Simulation summary

rhombohedral Cu3ScSe3 [No. 148] by PBEsol => hole effective mass mh* harmonically averaged over directions 0.268 m₀
tetragonal CaRb2H2Cl2 [No. 123] by PBE+D3(BJ) (remark: doubtful) => hole effective mass mh* harmonically averaged over directions 2.046 m₀
Li2BiNbO6 [R3] by PBEsol (remark: doubtful) => hole effective mass mh* harmonically averaged over directions 2.218 m₀
Ge5SiN8 [F-43m] by PBEsol => hole effective mass mh* harmonically averaged over directions 0.697 m₀
Be3Zn3S4Se2 [Cm] by PBE => hole effective mass mh* harmonically averaged over directions 0.429 m₀
PbTiO2S [P4mm], at 5 GPa by PBE => hole effective mass mh* harmonically averaged over directions 0.422 m₀
tetragonal InAl3N4 [No. 139], uniaxial strain ∥ [001]: +2.4% by LDA (remark: doubtful) => hole effective mass mh* harmonically averaged over directions 0.453 m₀
rhombohedral MnNa4SiF12 [No. 166] by PBEsol (remark: doubtful) => hole effective mass mh* harmonically averaged over directions 7.369 m₀